{"formula": "Zr5Co2Rh", "sg": "I4/mcm", "xc": "DFT (r2SCAN)", "real part of the dielectric function at 633 nm": -3.5, "imaginary part of the dielectric function at 633 nm": 25}
{"formula": "C38H34N6O2", "sg": "P-1", "xc": "hybrid DFT (HSE06)", "computed band-gap energy [eV]": 0.90}
{"formula": "iron monoxide", "sg": "C2/c", "xc": "r²SCAN+U", "EFG tensor eigenvalue Vzz for Fe [×10²¹ V/m²]": 13.6, "EFG asymmetry parameter η at the Fe site": 0.10, "EFG tensor eigenvalue Vzz for O [×10²¹ V/m²]": -0.96, "EFG asymmetry parameter η at the O site": 0.33, "magnitude of CQ(O) [MHz]": 0.595, "highest O NQR frequency [MHz]": 0.175}
{"formula": "Ba2Sr(PO4)2", "sg": "R-3m", "xc": "hybrid DFT (HSE06)", "computed band-gap energy [eV]": 7.17}